Calculated properties

Task: estimate the r2SCAN result for WTi2P2 [#127].
Answer: real permittivity ε′ at 633 nm -6.0 and imaginary part of the dielectric constant at a wavelength of 633 nm 20

Task: estimate the r2SCAN result for Hf2Rh3Zn2 [C2/m].
Answer: nearest-neighbour Rh–Zn distance 2.56 Å and nearest-neighbour Hf–Rh distance 2.67 Å

Q: What does r2SCAN give for IrMnY [#74]?
A: The real permittivity ε′ at 633 nm is -1.3 and the imaginary part of the dielectric constant at a wavelength of 633 nm is 21.

Q: What does r2SCAN give for Sc2BaP2 [#164] (remark: With all its spins parallel, the crystal lies 11 meV per spin above this order in r2SCAN+rVV10, which is far more than in the model. So its spins don't follow the model, and none of these values can be relied on)?
A: The mean Sc spin magnetic moment including the spin polarization it induces is 0.40 μB.

Task: estimate the r2SCAN result for La2PdPt [P21/m].
Answer: ε″ (interband, 0.5 eV) 36, ε″ (interband, 0.75 eV) 23, ε″ (interband, 1 eV) 14, ε″ (interband, 1.25 eV) 11, ε″ (interband, 1.5 eV) 13 and ε″ (interband, 2 eV) 14

Q: What does r2SCAN give for Na3Pt9B5 [Cmcm]?
A: The theoretical E_gap is 0.00 eV.

Q: What does r2SCAN+rVV10 shifted to the HSE06 gap give for BaBiS2F [P4/nmm]?
A: The static refractive index n(0) is 3.11, the high-frequency dielectric constant ε∞ is 9.68, the real refractive index (589 nm) is 3.91, the Δn (long-wavelength limit) is 0.818, the birefringence value (Δn) at λ = 589 nm is 1.458 and the direct absorption edge (α = 1 μm⁻¹) is 1.33 eV.

Q: What does r2SCAN give for ZnAgHf [#129]?
A: The Vzz at the Zn nucleus is -0.92 ×10²¹ V/m², the η of the EFG at Zn is 0.00, the magnitude of the Zn quadrupole coupling constant is 2.71 MHz and the maximum zinc nuclear quadrupole resonance (NQR) frequency is 0.812 MHz.

Task: estimate the r2SCAN result for Zr5Sc7 [#8].
Answer: electron population outside the atomic regions per formula unit 0.28

Q: What does r2SCAN give for CrYOSe2 [#12]?
A: The C11 is 168 GPa, the C12 is 75.9 GPa, the C13 is 52.3 GPa, the C22 is 180 GPa, the C23 is 64.8 GPa and the C33 is 175 GPa.

Q: What does r2SCAN give for IrPt [P4/nmm]?
A: The cell volume per atom is 14.8 Å^3/atom.

Q: What does r2SCAN+rVV10 shifted to the HSE06 gap give for SiSe2 [P-4m2]?
A: The theoretical E_onset − Eg is 0.55 eV, the direct absorption edge (α = 10 μm⁻¹) is 3.93 eV, the α_direct at λ = 589 nm is 0.026 per μm and the ideal solar cell efficiency for a 0.5 μm thick absorber with direct absorption only is 10.9 %.

Task: estimate the r2SCAN result for bismuth(III) arsenate (BiAsO4) [#31].
Answer: conduction-band effective mass along b 0.61 mₑ, me* along c 0.85 mₑ and a-axis electron effective mass 1.8 mₑ

Q: What does r2SCAN give for Ga2Pd4Sc3 [#12]?
A: The abs. cross section per particle volume (small sphere in water, 400–700 nm) is 19 μm²/μm³ and the abs. cross section per particle volume (small sphere in water, 700–1350 nm) is 5.8 μm²/μm³.

Q: What does r2SCAN+rVV10 give for YbCaSbI [#160]?
A: The N_3d(EF) of Ca in states/(eV·Ca atom) is 0.010, the N_5d(EF) of Yb in states/(eV·Yb atom) is 0.011, the N_4f(EF) of Yb in states/(eV·Yb atom) is 1.17, the N_5s(EF) of Sb in states/(eV·Sb atom) is 0.00, the N_5p(EF) of Sb in states/(eV·Sb atom) is 0.007 and the N_5p(EF) of I in states/(eV·I atom) is 0.002.

Q: What does r2SCAN give for AgYbSi [#189]?
A: The magnitude of ms(Yb) with SOC is 0.25 μB and the total spin magnetic moment with spin-orbit coupling is 0.30 μB per formula unit.